When SrCdS2O8 (space group R-3) is calculated with r²SCAN+rVV10 (remark: doubtful), the directional harmonic mean hole mass ⟨1/mh*⟩⁻¹ is 3.095 m0.